Simulation summary

The band of the Si-O stretch of OH bonded to Si (mixed with the bend of OH bonded to Si; motion of the slab's own bonds; the higher in wavenumber of 2 such; one mode per cell) at the reacting site after the step O-H* + SiMe3(OEt) → O-SiMe2(OEt)* + CH4 on amorphous SiO2 with 4.1 OH/nm² (in-plane cell area of 1.5 nm²) was studied in rev-vdW-DF2 (remark: one small patch, and a learned potential made the glass; the product may have lower forms), where its ⟨d⟩ of the stretching bonds equals 1.610 Å.